a mean-field microkinetic model on optB88-vdW//rev-vdW-DF2 (worse than guessing on published processes) run on thermal ALD of Rh on Rh(111) using (EtCp)Rh(CO)2 followed by (CH3)2NNH2, doses: 10 Pa for 2 s then 100 Pa for 10 s, with 5 s purges (remark: this model missed its lab check; the model has no sink for the precursor's carbon, so any that stays limits growth; self-limited growth, with solid C favoured) finished: net Rh gain per ALD cycle at a substrate temperature of 300 °C = 1.6 atoms/nm², net Rh gain per ALD cycle at a substrate temperature of 400 °C = 20 atoms/nm²
a mean-field microkinetic model on r2SCAN+rVV10//rev-vdW-DF2 (worse than guessing on published processes) run on thermal ALD of RhSi on Si-terminated MnP-type RhSi(011) (axes b < a < c) from Rh(Me-amd)(CO)2, then SiH4, then H2, doses: 10 Pa for 2 s then 100 Pa for 10 s then 100 Pa for 10 s, with 5 s purges, Me-amd: N,N'-dimethylacetamidinate (remark: this model missed its lab check; growth from the precursor alone may be false; the precursor already loosens a ligand as it lands; the model has no sink for the precursor's carbon, so any that stays limits growth; unlimited, CVD-like growth from an endless supply of gas, with solid C favoured) finished: net Rh gain per ALD cycle at a substrate temperature of 200 °C = 0.60 atoms/nm², net Si gain per ALD cycle at a substrate temperature of 200 °C = 0.81 atoms/nm², net Rh gain per ALD cycle at a substrate temperature of 300 °C = 30 atoms/nm², net Si gain per ALD cycle at a substrate temperature of 300 °C = 40 atoms/nm², net Rh gain per ALD cycle at a substrate temperature of 400 °C = 1600 atoms/nm², net Si gain per ALD cycle at a substrate temperature of 400 °C = 2100 atoms/nm²